Simulation summary

With HSE, we obtain for a neutral Al<sub>Ge</sub> center in YRhAl<sub>4</sub>Ge<sub>2</sub> in No. 166 (32-atom cell, from the pure elements) (remark: doubtful: it includes the strain energy of another functional's geometry) an E<sub>f</sub> of 1.46 eV.

With MS0, we obtain for a Cu<sub>Ni</sub> center (3-fold site) in Ti<sub>4</sub>NbNi<sub>3</sub>Ge<sub>4</sub> in No. 6 (1 in 6) (remark: doubtful: it includes the strain energy of another functional's geometry) a ΔE<sub>sub</sub> of 0.47 eV.

With r2SCAN+rVV10, we obtain for Zn substituting for Bi in Cs2LaBiSe4 in P2/m (1 in 4) a calculated largest gap near E<sub>F</sub> of 2.408 eV and a calculated energy separation between the highest filled and lowest empty states of 0.000 eV.

Calculations on Co<sub>3</sub>Si<sub>2</sub> in No. 164 with r²SCAN yield a DOS near E<sub>F</sub> (about ±0.2 eV) of 0.347 states/eV per atom.

With MS-B86bl, we obtain for the (110) surface of Nb8Ge in Fmmm (8.3 Å film) a workfunction of 3.69 eV.

Calculations on HfTi<sub>5</sub>Zr<sub>2</sub>O<sub>2</sub> in No. 139 with MACE-MPA-0 (machine-learned potential) yield a polycrystalline shear wave velocity of 2.615 km s⁻¹ and an elastic-constant Debye temperature T<sub>D</sub> of 348.5 K.

With DFT-LDA, we obtain for the RbCdGeAs<sub>2</sub> (010) surface in No. 2 (15.6 Å film) an electron affinity χ of 3.14 eV.

With r²SCAN, we obtain for Ba<sub>5</sub>Ga in No. 123 a volume per atom of 54.6 A^3/atom.

With HSE, we obtain for CsPSSe<sub>2</sub> in No. 71 a unit cell dimension a of 7.532 Å, a b of 9.637 Å, a lattice parameter c of 9.890 Å, a ρ of 3.274 g/cc, an average nearest-neighbor distance ⟨d<sub>NN</sub>⟩ of 2.474 Å and a minimum nearest-neighbour distance of 2.127 Å.

With DFT-LDA, we obtain for the Sc<sub>6</sub>RuGa<sub>2</sub> (10-10) surface in No. 189 (13.2 Å film) (remark: doubtful: it includes the strain energy of another functional's geometry) a surface energy γ of 1.50 J m-2.

Calculations on a Ge<sub>Sb</sub> center (site 4 of 4) in CdIn<sub>4</sub>Sb<sub>4</sub>S in No. 8 (1 in 12) with r²SCAN yield a calculated energy separation between the highest filled and lowest empty states of 0.000 eV.

With HSE, we obtain for a neutral P<sub>i</sub> center in GaAl<sub>6</sub>PAs<sub>6</sub> in No. 160 (42-atom cell) a calculated energy separation between the highest filled and lowest empty states of 0.259 eV, a M<sub>tot</sub> per cell of 1 μ_B and a largest local magnetic moment (spin contribution) of 0.304 μ_B.

With EV93, we obtain for the (010) surface of Cr5Fe3 in Cmmm (7.9 Å film) (remark: doubtful: the cells may be in different spin or electronic states, so their differences needn't come from the stated change) a workfunction of 4.32 eV.

With WC, we obtain for the BaSr<sub>2</sub>Pd (001) surface in No. 63 (15.5 Å film) (remark: doubtful: it includes the strain energy of another functional's geometry) a surface energy γ of 0.38 J m-2.

With r²SCAN, we obtain for the MgPtAs (110) surface in No. 216 (10.7 Å film) a workfunction of 4.34 eV.

Calculations on a neutral Se vacancy (next to 1 Hf and 2 Sn) in HfSnPtSe6 in Cm (27-atom cell, from the pure elements) with PET-OMat-S+D3(BJ) (machine-learned potential) yield an E<sub>f</sub> of 1.78 eV.

With r²SCAN, we obtain for ZrHgS<sub>2</sub> in No. 15 a formation enthalpy of -1.33 eV/atom.

With TASK, we obtain for the BaCaAs<sub>2</sub> (11-20) surface in No. 187 (11.8 Å film) a calculated E<sub>g</sub>^dir of 0.534 eV.

Calculations on a Co<sub>Al</sub> center in delafossite cuprous aluminate in No. 166 (1 in 16) with r2SCAN+rVV10 (remark: doubtful: it includes the strain energy of another functional's geometry) yield a ΔE<sub>sub</sub> of 4.65 eV.

With r²SCAN, we obtain for the (100) surface of Sc5GeTe4 in I4/m (4.6 Å film) an average nearest-neighbor distance ⟨d<sub>NN</sub>⟩ of 2.767 Å, a distance between the top and bottom atomic planes of the slab of 4.202 Å and a minimum nearest-neighbour distance of 2.683 Å.

With r²SCAN, we obtain for MnW<sub>3</sub>Fe<sub>2</sub>B<sub>4</sub> in No. 38 a DOS near E<sub>F</sub> (about ±0.4 eV) of 0.387 states/eV per atom, a spin polarization P close to the Fermi level of 3.92 % and a largest local magnetic moment (spin contribution) of 2.642 μ_B.

Calculations on the ZrTiAg (100) surface in No. 107 (9.3 Å film) with r²SCAN yield a DOS near E<sub>F</sub> (about ±0.2 eV) of 1.060 states/eV per atom.

When V2O5 (Pmmn) is measured, the band gap is 2.24 eV (single crystal). Calculations on V<sub>2</sub>O<sub>5</sub> (vanadium(V) oxide) in No. 2 with HSE yield a calculated largest gap near E<sub>F</sub> of 3.232 eV and a calculated energy separation between the highest filled and lowest empty states of 3.232 eV.

With GGA-PBEsol, we obtain for Os<sub>7</sub>Ru<sub>2</sub>As<sub>6</sub> in No. 146 a calculated energy band gap of 0.00 eV.